compound & space group & functional & result & experimental value \\
\hline
HgTe & F-43m & HSE06 & calculated energy gap including spin-orbit interaction 0.00 eV & band gap 0.0 eV (zincblende, 298 K, zero-gap, direct) \\
Cu3MgFe2O8 & R-3m & r2SCAN+U & shear modulus μ 60.8 GPa; elastic modulus (E) 165 GPa; Poisson ratio (ν) 0.35; density 5.31 g/cc; hydrostatic bulk modulus 189 GPa; universal anisotropy index A^U 0.88 & - \\